Calculated properties

crystal & symmetry & case & functional & result \\
\hline
InGa2AsSb2 & P3m1 & -1.5% biaxial strain in the (10-10) plane & HSE06 & lowest Γ-point phonon frequency excluding acoustic modes (imaginary reported as negative) 36.08 cm⁻¹ \\
rhombohedral PbSnSSe & R3m & pressurized to 1.5 GPa & r²SCAN & average volume per atom 26.3 Å^3/atom \\
Sr2MgAl & P4mm & - & HISS & average Fermi velocity 5.060 10⁵ m/s \\
cubic VPtAl & F4̄3m & - & GGA-PBEsol & formation energy -0.52 eV/atom \\